First-principles data

crystal; space group; theory; largest atomic moment [μB]; magnetisation [T]; size of the spin polarisation at Fermi level [%]; lead of parallel spins over the best other order [meV per magnetic atom]
TiVPdSb₃; R3c, No. 161; r²SCAN; 2.15; 0.21; 2; 10